Calculated properties

formula, symmetry, theory, result
In3AlP3Sb, Pm, PBEsol, longitudinal sound speed in the polycrystalline material 4.727 km/s; polycrystalline shear wave velocity 2.579 km/s; Debye temperature from elastic constants 288.8 K
AgBiF4, I41/amd, HSE06, heat of formation -2.00 eV per atom